First-principles data

NiOsSb6 (C2/m), face: (1 0 -1)
functional: r2SCAN+rVV10
surface energy γ of the (10−1) face with its energetically favored termination: 0.64 J/m2
work function Φ of the (10−1) surface (lowest-energy termination): 4.54 eV